compound	space group	system	method	remark	result
baddeleyite (ZrO$_2$)	-	defect pair of a Ta atom occupying a Zr lattice site and a La atom occupying a Zr lattice site (Ta$_{Zr}$–La$_{Zr}$), charge -1, spin 1/2, about C1 symmetry, nucleus: Ta with 7 O at 1.99 to 2.25 Å, part of the defect and with the most spin	HSE06	-	net spin on the atom (in its Voronoi cell) 0.644 electrons; net s spin on the atom (in its PAW sphere) 0.077 electrons; net p spin on the atom (in its PAW sphere) 0.001 electrons; net d spin on the atom (in its PAW sphere) 0.638 electrons; net f spin on the atom (in its PAW sphere) 0.001 electrons
Si-I	-	defect pair of Ni at an interstitial site and a substitutional Zn impurity (Ni$_{i}$–Zn$_{Si}$), charge -1, spin 1/2, about Cs symmetry, nucleus: Si with 1 Ni at 2.32 Å, 3 Si at 2.33 to 2.36 Å and 1 Zn at 2.52 Å, 2.32 Å from the atom with the most spin, mean of 2 alike	r2SCAN on HSE06 geometries	-	net spin on the atom (in its Voronoi cell) 0.127 electrons
α-quartz SiO2	P3221	Cd on Si's site, charge +1, spin 3/2, about C1 symmetry, nucleus: Si with 4 O at 1.60 to 1.67 Å, 1.67 Å from the atom with the most spin	HSE06	a lower, rearranged state exists	net spin on the atom (in its Voronoi cell) 0.003 electrons; net s spin on the atom (in its PAW sphere) -0.004 electrons; net p spin on the atom (in its PAW sphere) -0.005 electrons; net d spin on the atom (in its PAW sphere) 0.005 electrons
alpha-Ge	-	P–vacancy pair (E center) (V$_{Ge}$–P$_{Ge}$), at the measured lattice, charge 0, spin 1/2, about Cs symmetry, nucleus: Ge with 4 Ge at 2.44 to 2.47 Å, 4.18 Å from the atom with the most spin, mean of 2 alike	r2SCAN on HSE06 geometries	probably depends on the cell's size; sensitive to the k-mesh	net spin on the atom (in its Voronoi cell) 0.037 electrons
HfZrO4	Pc	F on O's site next to F on O's site, polar orthorhombic phase, Hf and Zr in alternate (001) planes, charge -1, spin 1/2, on the O site with 1 Hf and 2 Zr at a mean 2.11 Å and the O site with 1 Hf and 2 Zr at a mean 2.11 Å, about C1 symmetry, nucleus: Zr with 5 O at 2.17 to 2.80 Å and 2 F at 2.20 to 2.32 Å, with the most spin	HSE06	this charge is never the stable one	net spin on the atom (in its Voronoi cell) 0.454 electrons; net s spin on the atom (in its PAW sphere) 0.034 electrons; net p spin on the atom (in its PAW sphere) 0.001 electrons; net d spin on the atom (in its PAW sphere) 0.293 electrons; net f spin on the atom (in its PAW sphere) 0.001 electrons
hexagonal GaN	-	Hg atom occupying a Ga lattice site (Hg$_{Ga}$), charge +1, spin 1, about Cs symmetry, nucleus: Hg with 4 N at 2.12 to 2.29 Å, part of the defect, 2.28 Å from the atom with the most spin	HSE06	-	net spin on the atom (in its Voronoi cell) 0.146 electrons; net s spin on the atom (in its PAW sphere) -0.042 electrons; net p spin on the atom (in its PAW sphere) 0.056 electrons; net d spin on the atom (in its PAW sphere) 0.134 electrons
cubic Y$_2$O$_3$	-	defect pair of H at an interstitial site and a Zr atom occupying an Y lattice site (H$_{i}$–Zr$_{Y}$), charge -1, spin 1/2, on the Y site with 6 O at a mean 2.28 Å, about C1 symmetry, nucleus: Zr with 6 O at 2.15 to 2.26 Å, part of the defect and with the most spin	r2SCAN on HSE06 geometries	-	net spin on the atom (in its Voronoi cell) 0.412 electrons
zinc-blende GaP	-	Tc at the Ga position, charge -1, spin 1/2, about C3v symmetry, nucleus: Tc with 4 P at 2.29 to 2.33 Å, part of the defect and with the most spin	DD-PBE0 on HSE06 geometries	-	net spin on the atom (in its Voronoi cell) 0.497 electrons
C	Fd$\bar{3}$m, no. 227	substitutional Ni impurity (Ni$_{C}$), charge -2, spin 1, about C3v symmetry, nucleus: C with 3 C at 1.48 to 1.50 Å and 1 Ni at 1.78 Å, 1.78 Å from the atom with the most spin, mean of 3 alike	r2SCAN on HSE06 geometries	-	net spin on the atom (in its Voronoi cell) 0.176 electrons
rutile (TiO$_2$)	-	Os atom occupying a Ti lattice site (Os$_{Ti}$), charge +1, spin 3/2, about D2h symmetry, nucleus: Ti with 6 O at 1.93 to 2.00 Å, 3.59 Å from the atom with the most spin, mean of 4 alike	HSE06	-	net spin on the atom (in its Voronoi cell) 0.012 electrons; net s spin on the atom (in its PAW sphere) 0.001 electrons; net p spin on the atom (in its PAW sphere) 0.001 electrons; net d spin on the atom (in its PAW sphere) 0.011 electrons
zinc-blende InP	F$\bar{4}$3m, no. 216	Ge atom occupying a P lattice site (Ge$_{P}$), charge 0, spin 1/2, about C1 symmetry, nucleus: In with 3 P at 2.56 to 2.57 Å and 1 Ge at 2.57 Å, 2.57 Å from the atom with the most spin	DD-PBE0 on HSE06 geometries	sensitive to the k-mesh	net spin on the atom (in its Voronoi cell) 0.000 electrons
hexagonal La2O3	P-3m1	Zn on La's site, charge -2, spin 1/2, about Cs symmetry, nucleus: La with 7 O at 2.38 to 2.82 Å, 3.73 Å from the atom with the most spin, mean of 3 alike	DD-PBE0 on HSE06 geometries	this charge is never the stable one	net spin on the atom (in its Voronoi cell) 0.036 electrons
rutile SnO$_2$	P4$_2$/mnm, no. 136	Ag atom occupying a Sn lattice site (Ag$_{Sn}$), charge 0, spin 1/2, about C2h symmetry, nucleus: Sn with 6 O at 2.02 to 2.07 Å, 3.74 Å from the atom with the most spin, mean of 2 alike	PBEsol on HSE06 geometries	-	net spin on the atom (in its Voronoi cell) 0.002 electrons
m-HfO$_2$	-	defect pair of a Sn atom occupying a Hf lattice site and a Si atom occupying a Hf lattice site (Sn$_{Hf}$–Si$_{Hf}$), charge -1, spin 1/2, about C1 symmetry, nucleus: Hf with 7 O at 2.05 to 2.26 Å, 4.02 Å from the atom with the most spin	r2SCAN on HSE06 geometries	this charge is never the stable one	net spin on the atom (in its Voronoi cell) 0.008 electrons
4H-SiC	-	Ru at an interstitial site (Ru$_{i}$), 4H polytype, charge +1, spin 1/2, about Cs symmetry, nucleus: Ru with 6 Si at 2.14 to 2.63 Å and 6 C at 2.19 to 2.35 Å, part of the defect and with the most spin	DD-PBE0 on HSE06 geometries	-	net spin on the atom (in its Voronoi cell) 0.504 electrons
2H-AlN	-	defect pair of a Si atom occupying an Al lattice site and an O atom occupying a N lattice site (Si$_{Al}$–O$_{N}$), charge +1, spin 1/2, about Cs symmetry, nucleus: Si with 3 N at 1.78 Å, part of the defect and with the most spin	DD-PBE0 on HSE06 geometries	this charge is never the stable one	net spin on the atom (in its Voronoi cell) 0.502 electrons
zinc-blende SiGe	F-43m	interstitial W, an ordered alloy, charge +1, spin 1/2, about C3v symmetry, nucleus: Si with 4 Ge at 2.39 to 2.40 Å, 4.62 Å from the atom with the most spin, mean of 3 alike	r2SCAN on HSE06 geometries	sensitive to the k-mesh	net spin on the atom (in its Voronoi cell) 0.003 electrons
beta-Si$_3$N$_4$	P6$_3$/m, no. 176	defect pair of a Hf atom occupying a Si lattice site and a C atom occupying a Si lattice site (Hf$_{Si}$–C$_{Si}$), charge -1, spin 1/2, about Cs symmetry, nucleus: Si with 4 N at 1.73 to 1.78 Å, 2.89 Å from the atom with the most spin, mean of 2 alike	PBEsol on HSE06 geometries	-	net spin on the atom (in its Voronoi cell) 0.026 electrons
bixbyite In$_2$O$_3$	Ia$\bar{3}$, no. 206	Tc atom occupying an In lattice site (Tc$_{In}$), charge +3, spin 1/2, on the In site with 6 O at a mean 2.19 Å, about C2 symmetry, nucleus: In with 6 O at 2.10 to 2.39 Å, 3.92 Å from the atom with the most spin, mean of 2 alike	PBEsol on HSE06 geometries	-	net spin on the atom (in its Voronoi cell) 0.001 electrons
α-Al$_2$O$_3$	-	defect pair of an Y atom occupying an Al lattice site and a C atom occupying an Al lattice site (Y$_{Al}$–C$_{Al}$), charge 0, spin 1/2, about C1 symmetry, nucleus: Al with 6 O at 1.78 to 2.18 Å, 3.16 Å from the atom with the most spin, mean of 2 alike	r2SCAN on HSE06 geometries	-	net spin on the atom (in its Voronoi cell) 0.007 electrons
zinc-blende GaAs	-	defect pair of a Si atom occupying a Ga lattice site and an O atom occupying an As lattice site (Si$_{Ga}$–O$_{As}$), charge +1, spin 1/2, about C1 symmetry, nucleus: Si with 1 O at 1.62 Å and 3 As at 2.38 to 2.48 Å, part of the defect, 3.96 Å from the atom with the most spin	DD-PBE0 on HSE06 geometries	this charge is never the stable one	net spin on the atom (in its Voronoi cell) 0.013 electrons
wurtzite ZnO	P6$_3$mc, no. 186	defect pair of Li at an interstitial site and a Cu atom occupying a Zn lattice site (Li$_{i}$–Cu$_{Zn}$), charge +1, spin 1/2, about C1 symmetry, nucleus: Cu with 4 O at 1.87 to 2.29 Å and 1 Li at 2.41 Å, part of the defect and with the most spin	DD-PBE0 on HSE06 geometries	-	net spin on the atom (in its Voronoi cell) 0.756 electrons
InGaZnO$_4$	P2/m, no. 10	W atom occupying an In lattice site (W$_{In}$), Ga and Zn ordered in rows, charge +2, spin 1/2, on the In site with 6 O at a mean 2.19 Å, about Ci symmetry, nucleus: W with 6 O at 1.92 to 2.04 Å, part of the defect and with the most spin	PBEsol on HSE06 geometries	sensitive to the k-mesh	net spin on the atom (in its Voronoi cell) 0.648 electrons
tetragonal GeO$_2$	-	Mn atom occupying a Ge lattice site (Mn$_{Ge}$), charge 0, spin 3/2, about D2h symmetry, nucleus: Mn with 6 O at 1.88 to 1.91 Å, part of the defect and with the most spin	DD-PBE0 on HSE06 geometries	-	net spin on the atom (in its Voronoi cell) 2.923 electrons
hafnon (HfSiO$_4$)	-	vanadium atom occupying a Hf lattice site, charge -2, spin 3/2, about C2v symmetry, nucleus: Si with 4 O at 1.60 to 1.64 Å, 3.49 Å from the atom with the most spin, mean of 2 alike	DD-PBE0 on HSE06 geometries	-	net spin on the atom (in its Voronoi cell) 0.003 electrons
sinoite (Si$_2$N$_2$O)	-	Ni atom occupying a Si lattice site (Ni$_{Si}$), charge -2, spin 1, about C1 symmetry, nucleus: Si with 1 O at 1.65 Å and 3 N at 1.65 to 1.76 Å, 2.99 Å from the atom with the most spin	DD-PBE0 on HSE06 geometries	-	net spin on the atom (in its Voronoi cell) 0.005 electrons